We ran r²SCAN on the 3C polytype of SiC (F-43m) with arsenic substituting for 3.7% of the silicon at a dopant density of 1.8×10²¹ cm⁻³ (periodically repeated neutral dopants, lattice constants fixed at the undoped r2SCAN values) (remark: not checked against measurements) and found that its mean linear eigenstrain of the cell is 0.117 %, its dopant-induced linear strain normalized to dopant density is 0.65 Å³ and its theoretical bandgap shift caused solely by the dopants' lattice strain is 0.002 eV.
When N-substituted Ge (Fd-3m, dopant site fraction 3.12%, dopant density 1.4×10²¹ cm⁻³) (periodically repeated neutral dopants, lattice constants fixed at the undoped r2SCAN values) is calculated with r²SCAN, the mean linear eigenstrain of the cell is -0.957 % and the dopant-induced linear strain normalized to dopant density is -7.00 Å³.
We ran r²SCAN on germanium (space group Fd-3m) substitutionally doped with gallium to 6.8×10²⁰ atoms/cm³ (1.56 atomic percent) (periodically repeated neutral dopants, lattice constants fixed at the undoped r2SCAN values) and found that its mean linear eigenstrain of the cell is 0.003 % and its dopant-induced linear strain normalized to dopant density is 0.05 Å³.
We ran r²SCAN on Si (Fd-3m) with N on 1.56% of the Si sites (7.7×10²⁰ cm⁻³) (periodic array of neutral dopants, at the undoped r2SCAN lattice, site symmetry 3m) (remark: another form is close in energy, and other methods may prefer it) and found that its mean linear eigenstrain of the cell is -0.457 % and its dopant-induced linear strain normalized to dopant density is -5.90 Å³.
We ran r²SCAN on Si3Ge (P-4m2) with Sb on 4.17% of the Si sites (1.5×10²¹ cm⁻³) (ordered alloy, periodic array of neutral dopants, site beside 2 Si and 2 Ge, at the undoped r2SCAN lattice, site symmetry mm2) (remark: not checked against measurements; another form is close in energy, and other methods may prefer it; rough, as the carriers share unlike valleys) and found that its mean linear eigenstrain of the cell is 0.521 %, its stress-free strain along c is 0.558 %, its fractional change in lattice spacing normal to c if the supercell were relaxed is 0.502 %, its dopant-induced linear strain normalized to dopant density is 3.46 Å³ and its theoretical bandgap shift caused solely by the dopants' lattice strain is 0.032 eV.
When 2H-WSe2 (P63/mmc) with N on 6.25% of the Se sites (2.0×10²¹ cm⁻³) (bulk layered crystal, periodic array of neutral dopants, at the undoped r2SCAN+rVV10 lattice) is calculated with r2SCAN+rVV10 (remark: not checked against measurements), the mean linear eigenstrain of the cell is -0.441 %, the stress-free strain along c is -0.026 %, the fractional change in lattice spacing normal to c if the supercell were relaxed is -0.648 %, the dopant-induced linear strain normalized to dopant density is -2.19 Å³ and the theoretical bandgap shift caused solely by the dopants' lattice strain is 0.005 eV.
When Si3Ge (P-4m2) with Sn on 1.56% of the Ge sites (1.9×10²⁰ cm⁻³) (ordered alloy, periodic array of neutral dopants, at the undoped r2SCAN lattice) is calculated with r²SCAN (remark: not checked against measurements), the mean linear eigenstrain of the cell is 0.062 %, the stress-free strain along c is 0.065 %, the fractional change in lattice spacing normal to c if the supercell were relaxed is 0.061 %, the dopant-induced linear strain normalized to dopant density is 3.30 Å³ and the theoretical bandgap shift caused solely by the dopants' lattice strain is 0.004 eV.
When bulk InAs (F-43m) in which Ge substitutes for 6.25% of the In (N_Ge = 1.1×10²¹ cm⁻³) (ordered array of charge-neutral dopants, undoped lattice constants from r2SCAN+rVV10) is calculated with r²SCAN (remark: not checked against measurements; rough, as the carriers share unlike valleys), the mean linear eigenstrain of the cell is -0.103 %, the dopant-induced linear strain normalized to dopant density is -0.93 Å³ and the theoretical bandgap shift caused solely by the dopants' lattice strain is 0.017 eV.
When the 3C polytype of SiC (F-43m) with nitrogen substituting for 3.12% of the silicon at a dopant density of 1.5×10²¹ cm⁻³ (neutral dopants in a periodic supercell, lattice constants fixed at the undoped r2SCAN values, 3m site symmetry) is calculated with r²SCAN (remark: not checked against measurements), the mean linear eigenstrain of the cell is -0.267 %, the dopant-induced linear strain normalized to dopant density is -1.77 Å³ and the theoretical bandgap shift caused solely by the dopants' lattice strain is -0.005 eV.
We ran r²SCAN on the 3C polytype of SiC (F-43m) with gallium substituting for 3.7% of the silicon at a dopant density of 1.8×10²¹ cm⁻³ (periodically repeated neutral dopants, lattice constants fixed at the undoped r2SCAN values) (remark: not checked against measurements) and found that its mean linear eigenstrain of the cell is 0.253 %, its dopant-induced linear strain normalized to dopant density is 1.41 Å³ and its theoretical bandgap shift caused solely by the dopants' lattice strain is 0.005 eV.
When Te-doped GaAs (F-43m, 6.9×10²⁰ cm⁻³, 3.12% of As sites substituted) (periodically repeated neutral dopants, lattice constants fixed at the undoped r2SCAN values) is calculated with r²SCAN (remark: rough, as the carriers share unlike valleys), the mean linear eigenstrain of the cell is 0.481 % and the dopant-induced linear strain normalized to dopant density is 7.01 Å³.
When gallium-doped Si₃Ge (P-4m2) containing 3.8×10²⁰ cm⁻³ of substitutional Ga_Ge (3.12% of that sublattice) (neutral dopants arranged periodically in an ordered alloy, cell fixed to the undoped r2SCAN cell) is calculated with r²SCAN (remark: not checked against measurements), the mean linear eigenstrain of the cell is 0.006 %, the stress-free strain along c is 0.042 %, the fractional change in lattice spacing normal to c if the supercell were relaxed is -0.012 %, the dopant-induced linear strain normalized to dopant density is 0.15 Å³ and the theoretical bandgap shift caused solely by the dopants' lattice strain is -0.002 eV.
When bulk InAs (F-43m) in which Te substitutes for 6.25% of the As (N_Te = 1.1×10²¹ cm⁻³) (ordered array of charge-neutral dopants, undoped lattice constants from r2SCAN+rVV10) is calculated with r²SCAN (remark: not checked against measurements; rough, as the carriers share unlike valleys), the mean linear eigenstrain of the cell is 0.853 %, the dopant-induced linear strain normalized to dopant density is 7.67 Å³ and the theoretical bandgap shift caused solely by the dopants' lattice strain is -0.141 eV.
We ran r2SCAN+rVV10 on P-doped 2H-WSe₂ (P63/mmc, 6.25% of Se sites substituted, 2.0×10²¹ cm⁻³) (layered bulk crystal, periodically repeated neutral dopants, lattice parameters fixed at the undoped r2SCAN+rVV10 values) (remark: not checked against measurements; rough, as the carriers share unlike valleys) and found that its mean linear eigenstrain of the cell is -0.362 %, its stress-free strain along c is -1.393 %, its fractional change in lattice spacing normal to c if the supercell were relaxed is 0.154 %, its dopant-induced linear strain normalized to dopant density is -1.80 Å³ and its theoretical bandgap shift caused solely by the dopants' lattice strain is -0.068 eV.
We ran r²SCAN on Bi-doped SiGe (F-43m, 8.7×10²⁰ cm⁻³, 3.7% of Ge sites substituted) (neutral dopants arranged periodically in an ordered alloy, cell fixed to the undoped r2SCAN cell) (remark: not checked against measurements) and found that its mean linear eigenstrain of the cell is 0.388 %, its dopant-induced linear strain normalized to dopant density is 4.47 Å³ and its theoretical bandgap shift caused solely by the dopants' lattice strain is 0.018 eV.
When 7.6×10²⁰ cm⁻³ Bi-doped SiC (polytype 3C, F-43m, C-site dopant fraction 1.56%) (periodically repeated neutral dopants, lattice constants fixed at the undoped r2SCAN values) is calculated with r²SCAN (remark: not checked against measurements), the mean linear eigenstrain of the cell is 0.618 %, the dopant-induced linear strain normalized to dopant density is 8.17 Å³ and the theoretical bandgap shift caused solely by the dopants' lattice strain is 0.012 eV.